TASK predicts that S_As near the interface of Al₂O₃ on In₀.₅Ga₀.₅As(001) with As termination (4.0 Å into the In₀.₅Ga₀.₅As from its upper (001) interface with Al₂O₃, arsenic-terminated (interface 1)) (remark: one site in one model; shallow levels aren't counted) has a stable charge state q for E_F anywhere in the In₀.₅Ga₀.₅As band gap of 1 e.

r²SCAN predicts that a single arsenic vacancy near the interface of fully strained In₀.₅Al₀.₅As on (001)-oriented In₀.₅Ga₀.₅As (5.1 Å deep in In₀.₅Al₀.₅As from interface 1, site coordinated by 2 Al and 2 In) (remark: one site in one model; shallow levels aren't counted) has a stable charge state q for E_F anywhere in the In₀.₅Ga₀.₅As band gap of 1 e.